Calculated properties

Al3Zr (I4/mmm), off-center H on Al's site, the 4d Al site, D023 structure by r2SCAN meta-GGA (remark: not checked against measurements) → E_f − E_f,min for H sites, Al-rich limit bounded by zero native defect formation energy 2.26 eV, E_f − E_f,min for H sites, Zr-rich limit bounded by zero native defect formation energy 1.23 eV, ΔEf relative to the most stable H site (midpoint chemical potentials) 1.69 eV